First-principles data

crystal	space group	case	theory	remark	result
PbCdS2	P4/mmm	-	DFT (PBEsol)	-	electronic density of states near the Fermi level (within about 0.2 eV) 0.144 states/eV per atom
ordered Mg<sub>0.5</sub>Cd<sub>0.5</sub>Pd<sub>2</sub>Ga	P4/mmm	-	r2SCAN+rVV10	-	electronic density of states near the Fermi level (within about 0.2 eV) 0.367 states/eV per atom
KHg4Bi3	P4/mmm	-	OFR2	-	electronic density of states near the Fermi level (within about 0.2 eV) 0.389 states/eV per atom
Ag<sub>2</sub>CaGe<sub>2</sub>	I4/mmm	biaxial ε<sub>∥</sub> = +1.5%, (001) plane	TM	doubtful: the cell isn't fully relaxed	electronic density of states near the Fermi level (within about 0.2 eV) 0.290 states/eV per atom; strain energy 3.895 meV/atom; avg. in-plane stress (+ = tension) 1.338 GPa
Zr2MoCoIr2Si3	Amm2	-	r2SCAN meta-GGA	-	electronic density of states near the Fermi level (within about 0.2 eV) 0.291 states/eV per atom; spin polarisation in the vicinity of the Fermi level -34.02 %; largest local magnetic moment (spin contribution) 1.149 μ_B
Pd2Pt2Al	I4/mmm	-	HSE03	-	electronic density of states near the Fermi level (within about 0.2 eV) 0.498 states/eV per atom
Ga<sub>2</sub>InAu<sub>2</sub>	P6<sub>3</sub>/mmc	-	optB86b-vdW	-	electronic density of states near the Fermi level (within about 0.2 eV) 0.350 states/eV per atom
MnP-type PdGe	Pnma	at 7.5 GPa	optB88-vdW	-	electronic density of states near the Fermi level (within about 0.2 eV) 0.237 states/eV per atom
PbSn2ZnSe4	Pmm2	on the lattice of PbSn2ZnS4	r2SCAN meta-GGA	-	electronic density of states near the Fermi level (within about 0.2 eV) 0.066 states/eV per atom
AlGaCo	P4<sub>2</sub>/mmc	-	M06-SX	-	electronic density of states near the Fermi level (within about 0.2 eV) 0.276 states/eV per atom
BiTiPb<sub>2</sub>Se<sub>6</sub>	R-3	biaxial ε<sub>∥</sub> = -2%, (0001) plane	DFT (PBEsol)	-	electronic density of states near the Fermi level (within about 0.2 eV) 0.463 states/eV per atom; strain energy 2.638 meV/atom; avg. in-plane stress (+ = tension) -0.733 GPa
Ru<sub>2</sub>PtNiBa<sub>2</sub>Ge<sub>4</sub>	P-4m2	biaxial ε<sub>∥</sub> = +1.5%, (001) plane	DFT (PBEsol)	-	electronic density of states near the Fermi level (within about 0.2 eV) 0.466 states/eV per atom; avg. in-plane stress (+ = tension) 1.595 GPa
Ir<sub>2</sub>SrP<sub>2</sub>	I4/mmm	-3% [110] uniaxial strain	DFT (PBEsol)	-	electronic density of states near the Fermi level (within about 0.2 eV) 0.389 states/eV per atom; strain energy 16.39 meV/atom; uniaxial stress (tension positive) -10.01 GPa
GaZr<sub>4</sub>Si	I422	-	r2SCAN+SOC	-	electronic density of states near the Fermi level (within about 0.2 eV) 0.702 states/eV per atom
NiCoTi<sub>2</sub>Si<sub>2</sub>	R3m	biaxial ε<sub>∥</sub> = +3%, (0001) plane	HSE06 hybrid DFT	doubtful: the average over energy may be far from the value at the Fermi level itself, and can even change the other way	electronic density of states near the Fermi level (within about 0.2 eV) 0.559 states/eV per atom
Sc<sub>2</sub>Te	P-3m1	-	rev-vdW-DF2	-	electronic density of states near the Fermi level (within about 0.2 eV) 1.100 states/eV per atom
CuAuPtSc	Pmmm	biaxial ε<sub>∥</sub> = +2.25%, (001) plane	HSE12s	-	electronic density of states near the Fermi level (within about 0.2 eV) 0.417 states/eV per atom; average Fermi velocity 5.985 10⁵ m/s
NiMo<sub>2</sub>Ti	R-3m	-	DFT (PBEsol)	-	electronic density of states near the Fermi level (within about 0.2 eV) 1.283 states/eV per atom; average Fermi velocity 2.745 10⁵ m/s
HfNbS3Te	P3m1	+0.75% uniaxial strain along [1-100]	rev-vdW-DF2	doubtful	electronic density of states near the Fermi level (within about 0.2 eV) 0.583 states/eV per atom
Pt<sub>5</sub>Co	P4/mmm	-	DFT (PBEsol)	-	electronic density of states near the Fermi level (within about 0.2 eV) 1.463 states/eV per atom; spin polarisation in the vicinity of the Fermi level -7.81 %; largest local magnetic moment (spin contribution) 1.922 μ_B; local orbital moment on the most magnetic species 0.060 μ_B
In<sub>4</sub>AuPdSr<sub>2</sub>	Amm2	-	HISS	-	electronic density of states near the Fermi level (within about 0.2 eV) 0.315 states/eV per atom
TiO	P-62m	+1.5% biaxial strain in the (0001) plane, other dimensions held	HSE03	-	electronic density of states near the Fermi level (within about 0.2 eV) 0.083 states/eV per atom
ordered Sr<sub>0.5</sub>Ca<sub>0.5</sub>PdAl<sub>2</sub>Si	C2	biaxial ε<sub>∥</sub> = +2.4%, (100) plane	HSE06 hybrid DFT	-	electronic density of states near the Fermi level (within about 0.2 eV) 0.215 states/eV per atom; avg. in-plane stress (+ = tension) 3.239 GPa
Cu3AsSe4	I-42m	-	PBEsol+D3(BJ)	-	electronic density of states near the Fermi level (within about 0.2 eV) 0.306 states/eV per atom
Mg<sub>2</sub>CdZr	P4/mmm	-	r2SCAN meta-GGA	-	electronic density of states near the Fermi level (within about 0.2 eV) 0.751 states/eV per atom; average Fermi velocity 3.983 10⁵ m/s
Sn<sub>3</sub>MgSr<sub>2</sub>	Cm	-	r2SCAN meta-GGA	-	electronic density of states near the Fermi level (within about 0.2 eV) 0.201 states/eV per atom; Voigt–Reuss–Hill shear modulus 16.86 GPa; polycrystalline Young's modulus (Hill) 43.86 GPa; Voigt-Reuss-Hill Poisson ratio ν<sub>VRH</sub> 0.301; speed of sound (longitudinal, polycrystalline) 3.433 km/s; speed of sound (shear waves, polycrystal) 1.832 km/s
Rh<sub>3</sub>BaGe<sub>2</sub>	P6/mmm	-	r2SCAN-L	doubtful	electronic density of states near the Fermi level (within about 0.2 eV) 0.271 states/eV per atom
Co4Ga3Sn	P4/mmm	-1.5% uniaxial strain along [100]	MS0	-	electronic density of states near the Fermi level (within about 0.2 eV) 0.385 states/eV per atom
ZrPdAuIn	F-43m	+1% biaxial strain in the (111) plane	r2SCAN meta-GGA	-	electronic density of states near the Fermi level (within about 0.2 eV) 0.426 states/eV per atom; average Fermi velocity 6.084 10⁵ m/s; strain energy 2.834 meV/atom; avg. in-plane stress (+ = tension) 2.392 GPa
Ba2CoAuN	P4/mmm	-	LAK	-	electronic density of states near the Fermi level (within about 0.2 eV) 0.441 states/eV per atom
NiCoRu<sub>3</sub>Si<sub>5</sub>	P4mm	at a pressure of 8 GPa	HSE06 hybrid DFT	-	electronic density of states near the Fermi level (within about 0.2 eV) 0.204 states/eV per atom
ordered LaCuAl<sub>0.5</sub>Ga<sub>2.5</sub>	Amm2	-	HSE06 hybrid DFT	-	electronic density of states near the Fermi level (within about 0.2 eV) 0.274 states/eV per atom